Relaxed structures from a DFT study of Si on Sc's site at the coherent twin boundary on (111) in Al3Sc (Pm-3m); a mirror twin

They can include metastable forms, forms that only their symmetry keeps from distorting, and reference structures, such as a clean host or a free molecule. Many lattices were held, and may come from another functional. Learned potentials proposed many of the starting structures, and made any amorphous part.

A periodic cell with the fault and a point defect at one site (126 Al, 41 Sc and 1 Si atoms), relaxed in r2SCAN:
168
Lattice="8.668 -5.0045 0 0 10.0089 0 0 0 32.944" pbc="T T T"
Sc 5.778 -3.333 1.228
Al 1.472 -0.783 1.223
Al 4.3 -0.775 1.226
Al 7.224 -0.832 1.232
Al 0.066 1.674 1.224
Al 5.695 1.672 1.227
Sc 8.664 1.673 1.227
Al 1.482 4.109 1.228
Al 4.289 4.105 1.229
Al 7.217 4.171 1.229
Al 2.887 6.678 1.234
Si 2.835 1.579 1.469
Al 4.339 -2.486 3.582
Al 7.227 -2.506 3.584
Al 2.89 0.013 3.578
Sc 5.811 -0.012 3.608
Al 1.46 2.504 3.562
Al 4.309 2.498 3.55
Al 7.214 2.498 3.583
Al 0.011 5.01 3.582
Al 5.764 5.009 3.582
Sc 8.634 4.993 3.605
Sc 2.888 5.051 3.609
Al 1.436 7.521 3.583
Al 7.219 -4.159 5.942
Al 5.776 -1.663 5.943
Al 1.442 0.843 5.929
Al 4.334 0.844 5.928
Al 7.224 0.846 5.942
Al 2.889 3.344 5.926
Al 8.667 3.342 5.942
Al 1.44 5.848 5.943
Al 4.337 5.847 5.943
Sc 2.888 -1.663 5.955
Sc 8.664 -1.658 5.954
Sc 5.781 3.347 5.953
Al 8.666 -3.409 8.283
Sc 5.777 -3.325 8.285
Al 1.371 -0.782 8.283
Al 4.405 -0.782 8.284
Al 7.148 -0.781 8.285
Al 5.778 1.596 8.283
Sc 2.888 1.68 8.272
Sc 8.666 1.679 8.285
Al 1.515 4.223 8.282
Al 4.261 4.223 8.282
Al 7.296 4.224 8.284
Al 2.888 6.598 8.286
Al 7.224 -4.158 10.627
Sc 2.888 -1.658 10.612
Al 5.777 -1.656 10.627
Sc 8.665 -1.655 10.609
Al 1.445 0.847 10.625
Al 4.331 0.847 10.626
Al 7.221 0.846 10.627
Al 2.888 3.346 10.626
Sc 5.779 3.35 10.609
Al 1.444 5.849 10.627
Al 4.333 5.849 10.627
Al 0 8.353 10.627
Al 4.334 -2.491 12.98
Al 7.223 -2.491 12.979
Sc 0 0.012 12.973
Al 2.889 0.015 12.978
Sc 5.778 0.012 12.973
Al 1.447 2.512 12.977
Al 4.331 2.512 12.978
Al 7.223 2.513 12.979
Al 0 5.016 12.979
Sc 2.889 5.016 12.972
Al 5.778 5.016 12.979
Al 1.443 7.518 12.98
Sc 5.779 -3.326 15.342
Al 1.443 -0.824 15.34
Al 4.335 -0.824 15.34
Al 7.222 -0.823 15.34
Al 0 1.677 15.34
Sc 2.889 1.678 15.342
Al 5.779 1.677 15.34
Al 1.445 4.181 15.34
Al 4.333 4.181 15.34
Al 7.224 4.181 15.34
Sc 0 6.683 15.343
Al 2.889 6.681 15.34
Al 7.224 -4.163 17.7
Sc 2.889 -1.66 17.698
Al 5.778 -1.659 17.7
Al 1.443 0.841 17.701
Al 4.335 0.841 17.701
Al 7.222 0.841 17.701
Sc -0.001 3.345 17.698
Al 2.889 3.346 17.701
Sc 5.779 3.344 17.697
Al 1.446 5.846 17.701
Al 4.332 5.846 17.701
Al 0 8.35 17.701
Sc 8.667 -5 20.069
Al 4.331 -2.496 20.062
Al 7.224 -2.496 20.062
Al 2.888 0.002 20.062
Sc 5.778 0.005 20.069
Al 1.442 2.508 20.062
Al 4.335 2.509 20.062
Al 7.221 2.508 20.062
Al -0.001 5.007 20.062
Sc 2.889 5.01 20.069
Al 5.778 5.007 20.062
Al 1.446 7.513 20.062
Sc 5.777 -3.334 22.432
Al 8.666 -3.333 22.413
Al 1.444 -0.833 22.413
Al 4.331 -0.833 22.413
Al 7.223 -0.833 22.413
Sc 2.887 1.67 22.433
Al 5.777 1.672 22.413
Sc 8.666 1.67 22.433
Al 1.442 4.172 22.413
Al 4.334 4.172 22.413
Al 7.22 4.172 22.413
Al 2.888 6.677 22.413
Al 7.297 -4.213 24.759
Sc 8.665 -1.668 24.755
Al 5.776 -1.581 24.759
Al 1.371 0.793 24.762
Al 4.404 0.793 24.762
Al 7.145 0.792 24.759
Sc 5.778 3.337 24.756
Al 2.887 3.42 24.762
Al 8.667 3.424 24.759
Al 1.518 5.794 24.759
Al 4.257 5.794 24.759
Sc 2.888 8.339 24.756
Al 8.667 -3.334 27.104
Al 4.328 -0.836 27.105
Al 7.221 -0.835 27.1
Sc 2.888 1.668 27.103
Al 5.776 1.671 27.105
Sc 8.665 1.667 27.083
Al 1.44 4.167 27.105
Al 4.334 4.168 27.105
Al 7.221 4.169 27.1
Al 2.887 6.672 27.101
Sc 5.777 6.671 27.083
Al 1.446 9.173 27.105
Sc 5.778 -0.003 29.449
Sc 2.886 5.006 29.449
Sc 8.663 5.002 29.448
Al 7.222 -2.504 29.451
Al 2.887 -0.008 29.469
Al 8.667 -0.001 29.452
Al 1.436 2.505 29.47
Al 4.337 2.505 29.471
Al 7.218 2.501 29.451
Al 5.774 5.003 29.452
Al 1.442 7.507 29.451
Al 4.332 7.507 29.451
Al 7.234 -4.16 31.819
Al 5.762 -1.664 31.818
Sc 8.634 -1.648 31.802
Al 7.207 0.846 31.82
Sc 5.806 3.354 31.804
Al 1.437 5.824 31.818
Al 4.335 5.822 31.819
Al 0.011 8.346 31.817
Sc 2.888 8.302 31.801
Al 1.484 0.859 31.879
Al 4.288 0.859 31.882
Al 2.886 3.289 31.884

A periodic cell with the fault and a point defect at one site (126 Al, 41 Sc and 1 Si atoms), relaxed in r2SCAN:
168
Lattice="8.668 -5.0045 0 0 10.0089 0 0 0 32.944" pbc="T T T"
Sc 5.779 -3.336 1.234
Al 1.445 -0.835 1.242
Al 4.333 -0.835 1.242
Al 7.222 -0.833 1.236
Al 0 1.669 1.242
Al 5.779 1.669 1.242
Al 1.443 4.17 1.242
Al 4.335 4.17 1.242
Al 7.225 4.171 1.236
Sc 0 6.673 1.234
Al 2.889 6.671 1.236
Sc 2.889 1.668 1.252
Al 4.338 -2.503 3.597
Al 7.221 -2.505 3.597
Sc 0.001 0.001 3.609
Al 2.889 -0.004 3.614
Sc 5.778 0.001 3.609
Al 1.441 2.504 3.614
Al 4.337 2.504 3.614
Al 7.226 2.499 3.597
Al 0.001 5.008 3.597
Sc 2.889 5.003 3.609
Al 5.777 5.008 3.597
Al 1.441 7.506 3.597
Al 7.237 -4.157 5.956
Al 5.76 -1.663 5.956
Sc 8.63 -1.646 5.96
Al 7.21 0.847 5.956
Al 1.481 0.855 6.01
Al 4.298 0.855 6.01
Al 2.889 3.295 6.01
Sc 5.817 3.358 5.96
Al 1.44 5.82 5.956
Al 4.339 5.82 5.956
Al 0.018 8.346 5.956
Sc 2.889 8.297 5.96
Sc 5.779 -3.336 8.289
Al 1.434 -0.754 8.29
Al 4.345 -0.754 8.29
Al 7.096 -0.761 8.291
Al 0.064 1.619 8.29
Al 5.715 1.619 8.29
Si 2.889 1.668 8.301
Al 1.519 4.14 8.29
Al 4.259 4.14 8.29
Al 7.351 4.244 8.291
Al 2.889 6.526 8.291
Sc 0 6.673 8.289
Al 7.236 -4.157 10.625
Al 5.76 -1.664 10.625
Sc 8.63 -1.646 10.62
Al 7.21 0.848 10.625
Al 1.48 0.855 10.573
Al 4.298 0.855 10.573
Al 2.889 3.295 10.573
Sc 5.817 3.359 10.62
Al 1.44 5.82 10.625
Al 4.339 5.82 10.625
Al 0.018 8.345 10.625
Sc 2.889 8.296 10.62
Al 4.338 -2.503 12.985
Al 7.221 -2.505 12.985
Sc 0.001 0 12.974
Al 2.889 -0.004 12.969
Sc 5.778 0 12.974
Al 1.441 2.504 12.969
Al 4.337 2.504 12.969
Al 7.226 2.499 12.985
Al 0.001 5.008 12.985
Sc 2.889 5.004 12.974
Al 5.777 5.008 12.985
Al 1.441 7.506 12.985
Sc 5.779 -3.336 15.349
Al 1.445 -0.835 15.342
Al 4.333 -0.835 15.342
Al 7.222 -0.833 15.348
Al 0 1.669 15.342
Sc 2.889 1.668 15.332
Al 5.779 1.669 15.342
Al 1.444 4.17 15.342
Al 4.335 4.17 15.342
Al 7.224 4.171 15.348
Sc 0 6.673 15.349
Al 2.889 6.671 15.348
Al 7.225 -4.171 17.708
Sc 2.889 -1.669 17.707
Al 5.778 -1.666 17.708
Al 1.445 0.834 17.702
Al 4.334 0.834 17.702
Al 7.222 0.833 17.708
Sc -0.001 3.337 17.707
Al 2.889 3.336 17.702
Sc 5.779 3.337 17.707
Al 1.446 5.838 17.708
Al 4.333 5.838 17.708
Al 0 8.342 17.708
Al 4.332 -2.501 20.069
Al 7.225 -2.501 20.069
Sc 0.001 0.001 20.077
Al 2.889 -0.002 20.068
Sc 5.778 0.001 20.077
Al 1.443 2.503 20.068
Al 4.335 2.503 20.068
Al 7.222 2.503 20.069
Al 0 5.003 20.069
Sc 2.889 5.003 20.077
Al 5.779 5.003 20.069
Al 1.446 7.508 20.069
Sc 5.779 -3.336 22.44
Al 1.447 -0.835 22.421
Al 4.332 -0.835 22.421
Al 7.224 -0.835 22.421
Al 0 1.67 22.421
Sc 2.889 1.668 22.437
Al 5.778 1.67 22.421
Al 1.443 4.169 22.421
Al 4.336 4.169 22.421
Al 7.222 4.17 22.421
Sc 0 6.673 22.44
Al 2.889 6.674 22.421
Al 7.299 -4.213 24.766
Sc 8.667 -1.667 24.767
Al 5.778 -1.581 24.766
Al 1.373 0.793 24.766
Al 4.406 0.793 24.766
Al 7.148 0.791 24.766
Sc 5.78 3.337 24.767
Al 2.889 3.419 24.766
Al 1.519 5.795 24.766
Al 4.259 5.795 24.766
Sc 2.889 8.339 24.767
Al 0.001 8.428 24.766
Sc 5.779 -3.336 27.092
Al 1.446 -0.835 27.11
Al 4.332 -0.835 27.11
Al 7.224 -0.834 27.11
Al 0 1.67 27.11
Sc 2.889 1.668 27.098
Al 5.778 1.67 27.11
Al 1.443 4.169 27.11
Al 4.336 4.169 27.11
Al 7.223 4.17 27.11
Sc 0 6.673 27.092
Al 2.889 6.673 27.11
Al 4.332 -2.501 29.462
Al 7.225 -2.501 29.462
Sc 0.001 0.001 29.453
Al 2.889 -0.002 29.463
Sc 5.778 0.001 29.453
Al 1.443 2.503 29.463
Al 4.336 2.503 29.463
Al 7.222 2.503 29.462
Al 0 5.003 29.462
Sc 2.889 5.003 29.453
Al 5.779 5.003 29.462
Al 1.446 7.508 29.462
Al 7.225 -4.171 31.821
Al 5.778 -1.666 31.821
Sc 8.667 -1.668 31.824
Al 1.445 0.834 31.827
Al 4.334 0.834 31.827
Al 7.222 0.833 31.821
Al 2.889 3.336 31.827
Sc 5.78 3.337 31.824
Al 1.446 5.837 31.821
Al 4.333 5.837 31.821
Al 0 8.343 31.821
Sc 2.889 8.34 31.824
